When BaWO3 (Pm-3m) is calculated with DFT-HSE06, the theoretical bandgap energy is 0.00 eV.